| Crystal | Space group | Case | Functional | Remark | Result |
|---|---|---|---|---|---|
| Ti3Se | Cmcm | (010) surface, 14.1 Å film | r²SCAN+D3(BJ)-ATM | - | electronic DOS in a window of about ±0.2 eV centered on the Fermi energy 0.991 states/eV per atom |
| intermetallic Ir₂Ni | I4/mmm, No. 139 | - | DFT-PBEsol | - | electronic DOS in a window of about ±0.2 eV centered on the Fermi energy 1.276 states/eV per atom; Fermi velocity averaged over the Fermi surface 4.028 10⁵ m/s |
| indium bismuth selenide InBi₂Se₄ | R-3m, No. 166 | nanosheet, 2L | v2-sregTM | - | electronic DOS in a window of about ±0.2 eV centered on the Fermi energy 0.642 states/eV per atom |
| ordered Ga₀.₄Al₀.₆ | R-3m, No. 166 | (10-11)-oriented surface, 10.0 Å thick film | vdW-DF-C09 | - | electronic DOS in a window of about ±0.2 eV centered on the Fermi energy 0.410 states/eV per atom |
| intermetallic La₃IrNi₂Sn₃ | P-62m, No. 189 | - | BEEF-vdW | - | electronic DOS in a window of about ±0.2 eV centered on the Fermi energy 0.469 states/eV per atom |
| intermetallic Ni₇Al | I4/mmm, No. 139 | (100)-oriented surface, 8.7 Å thick film | DFT-r2SCAN | - | electronic DOS in a window of about ±0.2 eV centered on the Fermi energy 0.976 states/eV per atom; spin polarization near EF -65.61 %; largest atomic spin magnetic moment 0.807 Bohr magnetons |
| intermetallic PtCu₂ | P-3m1, No. 164 | (11-20)-oriented surface, 8.0 Å thick film | EV93 | - | electronic DOS in a window of about ±0.2 eV centered on the Fermi energy 0.595 states/eV per atom |
| yttrium gold silicide YAuSi | P-6m2, No. 187 | - | DFT (LDA) | - | electronic DOS in a window of about ±0.2 eV centered on the Fermi energy 0.560 states/eV per atom; Fermi velocity averaged over the Fermi surface 4.860 10⁵ m/s |
| intermetallic Nb₂Co | - | (101)-oriented film, thickness ~10 Å, Fe replacing the outermost Co atoms | DFT-r2SCAN | - | electronic DOS in a window of about ±0.2 eV centered on the Fermi energy 1.091 states/eV per atom |
| intermetallic TaNi | P4/nmm, No. 129 | - | HISS+SOC | - | electronic DOS in a window of about ±0.2 eV centered on the Fermi energy 0.378 states/eV per atom; Fermi velocity averaged over the Fermi surface 5.940 10⁵ m/s |
| intermetallic La₃Rh₄Ga₂ | C2/m, No. 12 | - | HSEsol | - | electronic DOS in a window of about ±0.2 eV centered on the Fermi energy 0.481 states/eV per atom |
| intermetallic Ti₃W | Cmcm, No. 63 | - | vdW-DF-cx | - | electronic DOS in a window of about ±0.2 eV centered on the Fermi energy 1.567 states/eV per atom |
| nickel arsenide Ni₅As | C2/m, No. 12 | (110)-oriented surface, 12.2 Å thick film | DFT (LDA) | - | electronic DOS in a window of about ±0.2 eV centered on the Fermi energy 1.407 states/eV per atom |
| intermetallic IrRh₂In₄ | - | (10-11)-oriented film, approximately 8 Å thick, indexed in the ordered unit cell, with Al on the outermost In sites | MS-B86bl | - | electronic DOS in a window of about ±0.2 eV centered on the Fermi energy 0.499 states/eV per atom |
| scandium hafnium nitride Sc₅HfN₄ | C2/m, No. 12 | - | SG4 | - | electronic DOS in a window of about ±0.2 eV centered on the Fermi energy 0.404 states/eV per atom |
| intermetallic AuGa | - | (10-10)-oriented film, ~10 Å thick | DFT-PBEsol | - | electronic DOS in a window of about ±0.2 eV centered on the Fermi energy 0.430 states/eV per atom |
| L12 AuCu₃ | - | (311)-oriented surface, 5.6 Å thick film | r²SCAN+SOC | doubtful | electronic DOS in a window of about ±0.2 eV centered on the Fermi energy 0.374 states/eV per atom |
| AmP | Fm-3m | (001) surface, 11.3 Å film | DFT-r2SCAN | - | electronic DOS in a window of about ±0.2 eV centered on the Fermi energy 1.526 states/eV per atom; spin polarization near EF 99.60 %; largest atomic spin magnetic moment 6.263 Bohr magnetons |
| intermetallic Pt₂Ag₃ | I4/mmm, No. 139 | (001)-oriented surface, 10.3 Å thick film | DFT-PBEsol | - | electronic DOS in a window of about ±0.2 eV centered on the Fermi energy 0.526 states/eV per atom |
| intermetallic Ti₅Sn | Cmmm, No. 65 | (100)-oriented surface, 8.0 Å thick film | DFT-HSE06 | - | electronic DOS in a window of about ±0.2 eV centered on the Fermi energy 0.554 states/eV per atom |
| intermetallic Ti₂CrZn | P4/mmm, No. 123 | (110)-oriented surface, 10.8 Å thick film | r²SCAN+rVV10 | - | electronic DOS in a window of about ±0.2 eV centered on the Fermi energy 1.194 states/eV per atom |
| ruthenium boride RuB | - | (10-10)-oriented film, thickness ~12 Å, Ga replacing the outermost B atoms | HSEsol | - | electronic DOS in a window of about ±0.2 eV centered on the Fermi energy 0.279 states/eV per atom |
| ScGeO | P4/nmm | (100) surface, 7.4 Å film | mBEEF | - | electronic DOS in a window of about ±0.2 eV centered on the Fermi energy 0.300 states/eV per atom |
| Au3In3Sb | R-3 | (11-20) surface, 8.3 Å film | DFT-PBEsol | doubtful | electronic DOS in a window of about ±0.2 eV centered on the Fermi energy 0.372 states/eV per atom |